Calculated properties

Compound & Space group & Case & Method & Remark & Result \\
\hline
galena (PbS) & Fm-3m, cubic & Bi substituting for Pb (BiPb), under the most favourable growth conditions for the dopant, Δμ_Bi = 0 eV and Δμ_Pb = -0.58 eV relative to the elemental phases & r2SCAN+rVV10 with HSE06 band edges & not checked against measurements & E_f(q = +1, E_F = E_VBM) -0.38 eV; formation energy (E_F = E_g/2) 0.02 eV \\
4H-SiC & - & complex formed by vanadium substituting for Si and a C-site vacancy, on the hexagonal site of C and the quasi-cubic site of Si, magnetic moment 1 μB at charge +2 and 2 μB at charge +1, metastable configuration at charge +1 & DD-r2SCAN & such values missed their lab check & Franck–Condon energy E_FC in final charge state +2, from the ground-state geometry of initial charge state +1 0.37 eV; S (q = +2, from the q = +1 geometry) 6.6; effective phonon energy at charge +2, +2/+1 configuration coordinate 48 meV; Franck–Condon energy E_FC in final charge state +1, from the ground-state geometry of initial charge state +2 0.40 eV; S (q = +1, from the q = +2 geometry) 7.2; effective phonon energy at charge +1, +2/+1 configuration coordinate 48 meV \\
TaSi2 & P6222 & interstitial Re & r2SCAN & - & Re Bader charge -2.53 e; Re magnetic moment 0 Bohr magnetons; defect relaxation volume 25.0 Å3; d_min(Re-Si) 2.24 Å; d_min(Re-Ta) 2.72 Å \\
substitutional Mn at the Ni site of the Si-terminated NiSi2(111)/Ti-terminated TiN(111) coincident-site heterointerface & - & areal solute density 1/0.88 nm⁻², commensurate 7:12 surface cells, θ = 10.9°, ε(TiN) = -2.8%, -2.8% & PBEsol & not checked against measurements; an idealized interface, with no sites tried inside the TiN & segregation energy at the most stable site, relative to a substitutional site in bulk NiSi2 (negative = favorable segregation) 0.46 eV \\
reaction TaF5* → TaF4* + F* on Al-terminated Al3Ta(110) precovered with 3.6 CH3CH(CH2)CH3 per nm² & - & cell cross-section 1.4 nm^2 & RPBE//rev-vdW-DF2 & the layer rearranges into a higher form than its reference, and a lower one may exist & transition-state destabilisation relative to the clean surface, both energies referenced to the gas (positive = less stable) 1.82 eV \\
Ir1 O2 & P4_2/mnm, tetragonal & rutile-type, [001] uniaxial tension, all other stress components relaxed & r2SCAN & run without spin, though a magnetic state lies lower at the highest stress; past the first instability in r2SCAN & transverse strain ε_[100] under an applied tensile strain of 15% -3.1 %; transverse strain ε_[100] under an applied tensile strain of 17.5% -3.5 %; transverse strain ε_[100] under an applied tensile strain of 20% -3.9 % \\
amorphous In-Ga-Zn oxide (In:Ga:Zn = 1:4:1) & - & Ga atom (bonded to 5 O; 3.61 Å from the defect) at interstitial H (charge -1; as a hydroxyl; nearest metals Ga at 2.5 Å, Ga at 2.6 Å, In at 2.8 Å, Ga at 2.8 Å and Ga at 3.6 Å) & LAK on r2SCAN geometries & such values missed their lab check; a learned potential made the glass; metals trap two of the electrons, and in HSE06 such forms are almost never as stable as charge +1 & ⁷¹Ga C_Q 19.5 MHz \\
amorphous In-Ga-Zn oxide (In:Ga:Zn = 2:1:3) & - & O atom (bonded to 2 In, 1 Ga and 1 Zn; to 1 In, 1 Ga and 1 Zn without the defect; 2.48 Å from the defect) at interstitial H (charge -1; as H on metal; nearest metals In at 1.8 Å, Zn at 2.4 Å, Zn at 2.5 Å, In at 2.8 Å and Zn at 3.0 Å) & LAK on r2SCAN geometries & such values missed their lab check; a learned potential made the glass; usually not the lowest form at this charge & C_Q(¹⁷O) -4.86 MHz \\
excess V atom in non-crystalline Ru80P20 & - & initially placed in the largest voids and relaxed, averaged over sites & PBEsol on r2SCAN geometries & not checked against measurements; a learned potential made the glass & incorporation energy with respect to bulk V -0.46 eV; E_sol at the TS of the minimum-barrier hop (vs. bulk V) 0.69 eV \\
the reaction CH2NCCH* → CHCN* + CH2* on Al/Cu-terminated θ-CuAl2(101) & - & - & r2SCAN+rVV10//rev-vdW-DF2 & not checked against measurements & energy change of the surface reaction, each species adsorbed on its own -0.60 eV \\
a-InGaZnO (In:Ga:Zn = 2:3:1) & - & O atom (of a hydroxyl; neighbours Ga at 2.10 Å (which has 6 O), In at 2.29 Å (6 O), Zn at 2.32 Å (5 O); H at 0.989 Å; 0.99 Å from the defect) at interstitial H (charge +1; as a hydroxyl; nearest metals Ga at 2.5 Å, Zn at 2.6 Å, Zn at 2.8 Å, In at 2.9 Å and In at 2.9 Å) & r2SCAN ΔSCF & a learned potential made the glass; without the cell's charged background, about 0.2 eV higher per unit of positive charge & O 1s chemical shift in binding energy, referenced to the average of all O sites in the defect-free film 0.89 eV \\
CH3CH2CH2* → CH3CH2CH* + H* on Ir(100) & - & - & harmonic transition-state theory on r2SCAN+rVV10//rev-vdW-DF2 & the same calculation in rev-vdW-DF2 missed its lab check on barriers & 200 °C forward rate constant, log10(k/s⁻¹) 13.0; 300 °C forward rate constant, log10(k/s⁻¹) 13.1; 400 °C forward rate constant, log10(k/s⁻¹) 13.1; log10 of the site-normalized backward rate constant in s⁻¹ at unit coverages, 300 °C 7.1 \\
bare Pd(111) & - & ordered monolayer of the carboxylic acid C19H38O2 (R-COOH → RCOO* + ½ H2, R = octadecyl), 3.81 molecules per nm², 1 per cell & rev-vdW-DF2 & this kind of calculation missed its lab check; r2SCAN+rVV10's magnetism here may be an artefact & film thickness from the topmost atom of the uncoated substrate to the topmost atom of the monolayer, ignoring hydrogen 18.2 Å \\
amorphous Si2N2O slab with 1.7 NH2, 3.4 OH and 3.4 NH per square nanometre, after adsorbing 3.4 HF per square nanometre & - & 1.18 nm^2 surface supercell & RPBE//r2SCAN+rVV10 & a rebuilt layer, which a real surface needn't reach; one patch of a glass that a learned potential made; the starting surface has a lower form & ΔE_vac vs. the unmodified surface (referenced to the potential deep in the slab) -0.20 eV \\
gallium zinc oxide (amorphous, 1 Ga per 1 Zn) & - & Zn atom (bonded to 4 O; 3.07 Å from the defect) at interstitial H (charge +1; as a hydroxyl; nearest metals Ga at 2.4 Å, Ga at 2.5 Å, Ga at 2.6 Å, Zn at 2.9 Å and Zn at 3.1 Å) & LAK on r2SCAN geometries & such values missed their lab check; a learned potential made the glass; includes a lasting rearrangement of the glass & ⁶⁷Zn NMR quadrupolar coupling parameter C_Q 26.3 MHz \\
TiSi & Pnma & Mg migration by the vacancy mechanism, on Si's site, paired with a vacancy of Si, axes b < c < a & PBEsol on r2SCAN geometries & the same calculation in r2SCAN missed its lab check; an upper bound & E_a for diffusion at constant c_v 2.83 eV \\
2H-MoS2 & - & O substituting for S (OS), 2H polytype, at the measured lattice, charge 0, C3v symmetry, local vibrational mode: the 3rd highest of 3, mostly of atoms other than the defect's O, in a phonon gap & PBEsol & its lab check passed, but had no case like this & ω_harm 245 cm-1 \\
cubic Sc2O3 & Ia-3 & F on O's site next to interstitial H, charge 0, C1 symmetry, atom: the defect's H, with 4 Sc and 6 O as neighbours & r2SCAN & - & on-site IFC along the stiffest principal axis (rest of the lattice fixed) 7.12 eV/Å²; self-force constant along the middle principal axis with the rest of the lattice frozen 5.62 eV/Å²; on-site force constant along the softest direction (all other atoms fixed) 2.90 eV/Å²; harmonic zero-point energy difference (H minus D) 63 meV \\
6-cation-layer rutile (P42/mnm) TiO2(110) slab in vacuum & - & 2×1 cell, bare, 2 Dy and 1 V_O per 38 Å² cell with Dy substituted for Ti, dopants in the outermost cation layer & one-shot HSE06 on r2SCAN+rVV10 orbitals and geometries & the same calculation in r2SCAN+rVV10 missed its lab check; includes a lasting rearrangement of the host & E(Dy at site) − E(Dy at mid-film), negative if favorable -0.370 eV per Dy \\
H2SO4-promoted hydrolysis of the Si-O linkage of Si(OH)3-OH in water & - & associative alternative to the most favorable pathway found, 1 M etchant as a preformed complex, 3 added explicit waters & r2SCAN-D4/SMD//B3LYP-D4 & this method missed its lab check & largest free energy barrier at 25 °C measured from the reactants or any preceding minimum 57.2 kJ/mol \\
O vacancy with 2 N in place of 2 O beside it near the interface of amorphous Al2O3 on amorphous InGaZnO4 & - & depth in a-Al2O3 = 1.2 Å, relative to interface 1 & HSE06 & one site in one model; this method missed its lab check & isotropic 14N hyperfine parameter at the most spin-polarized atom in charge state +5 21.4 MHz \\
cubic Y2O3 & - & Ni substituting for Y (NiY), at the Y site with 6 O neighbors (average distance 2.28 Å), spin moment 2 μB in the -1 charge state and 1 μB in the -2 charge state, with the -2 charge state in a metastable structure & HISS & - & ΔQ (-1/-2) 8.12 amu^½ Å; maximum displacement of any atom between the q = -1 and q = -2 geometries 0.95 Å \\
interstitial hydrogen in amorphous gallium tin oxide (Ga:Sn = 1:1) & - & site-averaged & HSE06 + transition-state theory with r2SCAN prefactors & a learned potential made the glass; not checked against measurements; only 5 of 12 sites gave a value & base-10 logarithm of the transition-state-theory rate (per second) for metal-bound H to hydroxyl conversion over the lowest barrier, q = -1, 100 °C 4.5; base-10 logarithm of the transition-state-theory rate (per second) for metal-bound H to hydroxyl conversion over the lowest barrier, q = -1, 250 °C 7.0; base-10 logarithm of the transition-state-theory rate (per second) for metal-bound H to hydroxyl conversion over the lowest barrier, q = -1, 400 °C 8.4 \\
C1 Mo1 & P-6m2, hexagonal & Sn diffusion by exchange with a vacancy, C-site substitutional–vacancy pair, vacancy also on the C site & r2SCAN & - & Bader charge of Sn in the lowest-energy configuration -0.03 e; Sn magnetic moment in the lowest-energy configuration 0 Bohr magnetons; ground-state relaxation volume 19.4 Å3; shortest Sn-Mo distance in the lowest-energy state 2.42 Å; shortest Sn-C distance in the lowest-energy state 2.96 Å \\
gaseous YPhCl2 & - & name: dichloro(phenyl)yttrium & ωB97X-D3(BJ) & - & q_Hirshfeld(Y) 0.79 e; net Hirshfeld charge of the phenyl ligand -0.16 e; Hirshfeld charge per Cl atom -0.32 e \\
amorphous In-Zn oxide (In:Zn = 5:1) & - & In atom (bonded to 6 O; 3.94 Å from the defect) at an O vacancy holding one H (charge +1; as H on metal; the missing O was bonded to 1 In and 2 Zn; nearest metals Zn at 1.8 Å, Zn at 1.9 Å, In at 2.0 Å, In at 3.2 Å and In at 3.7 Å) & r2SCAN & not checked against measurements; a learned potential made the glass; without the cell's charged background, about 0.2 eV higher per unit of positive charge; with the core hole its sign may differ & initial-state In 1s core-level binding energy shift relative to the In average in the defect-free film -0.22 eV; initial-state chemical shift of the In 1s XPS binding energy from the same atom's defect-free value -0.02 eV \\
ordered In0.25Al0.75P & P-43m, cubic & Ag substituting for In (AgIn), alloy with ordered site occupancies & r2SCAN & - & nearest-neighbour Ag–P distance, charge state -1 2.47 Å; off-center displacement of Ag (charge state -1) 0.01 Å; nearest-neighbour Ag–P distance, charge state -2 2.47 Å; off-center displacement of Ag (charge state -2) 0.00 Å \\
c-In2O3 & - & Si substituting for O (SiO), q = +4, Si relaxed into a vacancy–Si_i-like complex, phonon–electron scattering omitted, n_def = 1 × 10^20 cm^-3 & HSE06 (partly with r2SCAN force constants) + T-matrix and Boltzmann transport & the same calculation in r2SCAN missed its lab check on dopants that give free carriers & LTC at 300 K with the defect modelled solely by its mass difference ΔM 12.7 W m⁻¹ K⁻¹ \\
tetragonal rutile SnO2 & - & vanadium substituting for Sn, most stable geometry for each charge state & r2SCAN & the supercell may bias an open shell's anisotropy; not checked against measurements & lowest diagonal component of the elastic dipole tensor in its principal axes, for charge state -1 and a Fermi level at the valence band edge (positive if it swells the crystal) -4.1 eV; median eigenvalue of P_ij for q = -1 and E_F = E_v (positive = lattice expansion) -3.9 eV; elastic dipole tensor, max. principal value (q = -1, E_F at VBM, > 0 for expansion) -2.5 eV \\
La2O3(0001) (hexagonal, hydroxylated, 10.0 OH/nm²) & - & surface O atom (bonded to H and 2 La; accepting an H bond from O, donating an H bond to O; 0.4 Å below the adsorbate-free surface's top heavy atom) beside the adsorbed product of the step OH* + H2O2 → OOH* + H2O, surface coverage 0.83 nm⁻² & r2SCAN ΔSCF on r2SCAN+rVV10 geometries & its lab check passed, but had no case like this; one of several forms of this termination; the surface is metastable, as it has a lower form; the product may have lower forms; a little less sure, as it converged slowly & binding energy E_b of the oxygen 1s level with respect to the vacuum level of the surface without adsorbates (calibrated to one measured line) 534.42 eV \\
amorphous In-Ga-Zn oxide (In:Ga:Zn = 4:1:1) & - & In atom (bonded to 6 O; 3.70 Å from the defect) at interstitial H (charge +1; as a hydroxyl; nearest metals In at 2.4 Å, In at 2.6 Å, In at 2.7 Å, Ga at 2.8 Å and Ga at 2.8 Å) & LAK on r2SCAN geometries & such values missed their lab check, which had only other elements; a learned potential made the glass; includes a lasting rearrangement of the glass & nuclear quadrupole interaction constant C_Q(¹¹⁵In) -207 MHz \\
the gas-phase protolysis VCl4 + HI → VCl3I + HCl & - & - & ωB97M-V//ωB97X-D3(BJ) & this method missed its lab check on activation energies & activation enthalpy at 298 K relative to the separated reactants on the doublet surface 72.8 kJ/mol \\